First-principles data

At the hybrid DFT (HSE06) level, a sulfur-for-phosphorus substitution in Ga6N3P2As (No. 21) (on 1 of 4 sublattice sites) (remark: doubtful: it includes the strain energy of another functional's geometry) shows a substitution energy of 0.4 eV.

According to DFT (LDA), a lead-for-silicon substitution (site 8 of 9) in ordered Sn0.375Ge0.0625Si0.5625 (No. 8) (on 1 of 27 sublattice sites) (remark: doubtful: it includes the strain energy of another functional's geometry) has a substitution energy of 0.4 eV.

According to PET-OMat-S (machine-learned potential), a germanium-for-silicon substitution in LaRh6Si3Sb (No. 187) (on 1 of 9 sublattice sites) has a substitution energy of 0.5 eV.

At the r2SCAN+D3(BJ) level, a strontium-for-lanthanum substitution in LaY3O6 (No. 146) (on 1 of 4 sublattice sites) (remark: doubtful: it includes the strain energy of another functional's geometry) shows a substitution energy of 4.0 eV.

According to DFT (r2SCAN), a silicon-for-indium substitution in Ag5ZnIn (No. 123) (on 1 of 4 sublattice sites) has a substitution energy of 1.1 eV.

According to PET-OMat-S (machine-learned potential), a cadmium-for-aluminum substitution (next to 8 Al and 4 W) in Ti2WAgAl8 (No. 99) (on 1 of 16 sublattice sites) has a substitution energy of 0.8 eV.

At the PET-OMat-S (machine-learned potential) level, Ni substituting for Cu (site 1 of 4) in Mg3YCu8 (Cm) (1 in 24) shows a substitution energy of -0.2 eV.

At the DFT-PBEsol level, a bromine-for-selenium substitution in CdZn4S4Se (No. 119) (on 1 of 5 sublattice sites) shows a substitution energy of 1.2 eV.

According to MACE-MPA-0 (machine-learned potential), a cadmium-for-gallium substitution (site 4 of 4) in InGa4Al3As8 (No. 6) (on 1 of 16 sublattice sites) has a substitution energy of 0.6 eV.

According to optB88-vdW, a gold-for-tantalum substitution in B-tantalum pentoxide (on 1 of 12 sublattice sites) (remark: doubtful: it includes the strain energy of another functional's geometry) has a substitution energy of 12.1 eV.

At the hybrid DFT (HSE06) level, an arsenic-for-selenium substitution (site 1 of 2) in MgCd7Se3Te5 (No. 8) (on 1 of 6 sublattice sites) shows a substitution energy of 2.4 eV.

According to r2SCAN-L, Hf substituting for Zr in YZrZn (Cmcm) (1 in 12) (remark: doubtful: it includes the strain energy of another functional's geometry) has a substitution energy of 0.1 eV.

According to DFT (r2SCAN), a lanthanum-for-thorium substitution (4-fold site) in Th3N4 (thorium(IV) nitride) (No. 166) (on 1 of 21 sublattice sites) has a substitution energy of 2.0 eV.

At the BEEF-vdW level, an arsenic-for-antimony substitution in ordered GaP0.75Sb0.25 (No. 38) (on 1 of 4 sublattice sites) shows a substitution energy of -0.9 eV.

According to DFT (r2SCAN), a zirconium-for-yttrium substitution in YScPt (No. 157) (on 1 of 9 sublattice sites) has a substitution energy of 0.5 eV.

According to vdW-DF-C09, a nitrogen-for-oxygen substitution (site 2 of 3) in kagome-staircase nickel orthovanadate (on 1 of 16 sublattice sites) (remark: doubtful: it includes the strain energy of another functional's geometry) has a substitution energy of 3.3 eV.